Computed values

With rev-vdW-DF2, we obtain for NiCl adsorbed on Ni/Si-terminated NiSi(111) a shortest Ni–Si bond length between adsorbate and surface of 2.22 Å, a shortest nickel-nickel bond from adsorbate to surface of 2.52 Å, a shortest Cl–Si bond length between adsorbate and surface of 2.22 Å and an intra-adsorbate Ni–Cl bond length of 2.31 Å.
With rev-vdW-DF2, we obtain for NiCl2 adsorbed on Ni-terminated δ-Ni2Si(100) (axes b < a < c) a shortest Ni–Si bond length between adsorbate and surface of 2.28 Å, a shortest nickel-nickel bond from adsorbate to surface of 2.52 Å, a shortest Cl–Ni bond length between adsorbate and surface of 2.26 Å and a d_max(Ni-Cl) within the adsorbate of 2.34 Å.
With rev-vdW-DF2, we obtain for Ni(iPr-dad) adsorbed on Si-terminated NiSi2(111) (iPr-dad: 1,4-diisopropyl-1,4-diazabutadiene) a shortest Ni–Si bond length between adsorbate and surface of 2.23 Å, a shortest nickel-nickel bond from adsorbate to surface of 2.58 Å, a shortest N–Si bond length between adsorbate and surface of 1.86 Å, a maximum C–C bond distance in the adsorbate of 1.53 Å, a d_max(Ni-N) within the adsorbate of 2.09 Å and a d_max(C-N) within the adsorbate of 1.50 Å.